Computed values

Compound & System & Theory & Remark & Result \\
\hline
amorphous form of InGaZnO$_{4}$ & O atom (bonded to 1 In, 1 Ga and 2 Zn at 1.85 to 2.23 Å), defect-free quenched configuration #4 & r2SCAN & such values missed their lab check; a learned potential made the glass & C_Q (e²qQ/h) of ¹⁷O 2.26 MHz; EFG asymmetry parameter η 0.77 \\
a-Ga-Zn-O (cation ratio Ga:Zn = 2:1) & O atom (bonded to 2 Ga and 1 Zn; 1.61 Å from the defect) at interstitial H (charge -1; as a hydroxyl; nearest metals Ga at 2.4 Å, Ga at 2.4 Å, Ga at 2.5 Å, Ga at 2.5 Å and Ga at 2.6 Å) & HSE06 on r²SCAN geometries & such values missed their lab check; a learned potential made the glass; metals trap two of the electrons, and in HSE06 such forms are almost never as stable as charge +1 & C_Q (e²qQ/h) of ¹⁷O 4.29 MHz \\
amorphous phase of In-Ga-Zn-O with 1:3:2 cation stoichiometry & O atom (bonded to 3 Ga at 1.83 to 1.96 Å), defect-free quenched configuration #1 & r2SCAN & such values missed their lab check; a learned potential made the glass & C_Q (e²qQ/h) of ¹⁷O 4.40 MHz; EFG asymmetry parameter η 0.51 \\
amorphous Ga2O3 & O atom (bonded to 3 Ga; 2.58 Å from the defect) at interstitial H (charge -1; as H on metal; nearest metals Ga at 1.6 Å, Ga at 2.1 Å, Ga at 2.8 Å, Ga at 2.8 Å and Ga at 3.5 Å) & HSE06 on r²SCAN geometries & such values missed their lab check; a learned potential made the glass; usually not the lowest form at this charge & C_Q (e²qQ/h) of ¹⁷O 5.18 MHz \\